DFT results

At the r2SCANh level, Cs2Fe2TeI7 (P1) (middle one of the dopant pairs) (remark: not the ground state; doubtful: the run may have ended in a false, metastable or unconverged electronic or spin state) shows a theoretical maximum bandgap in the neighbourhood of the Fermi energy of 0.811 eV, a theoretical gap between the highest occupied and lowest unoccupied levels of 0.811 eV, a cell spin magnetic moment of 18 μ_B and a highest spin magnetic moment among all atomic sites of 3.849 μ_B.